First-principles data

AgCu4 [P4/nmm] by HSE -> computed VBM–CBM gap 0.00 eV
TlF, (010) film, about 9 Å thick, with Cs for the outermost Tl by rVV10 -> computed minimum direct band gap 3.245 eV
La3AgO6 [P2/m] by HSE -> closest atom–atom distance 1.988 Å
ZrTi2GeO8 [Cm], neutral titanium self-interstitial, 36-atom supercell, referenced to the pure elements by MACE-MPA-0 (machine-learned potential) -> E_form -0.68 eV